Computed values

Within DFT (r2SCAN), B2Ni2Rb [Cmcm, orthorhombic] is found to have a K_0 of 74 GPa.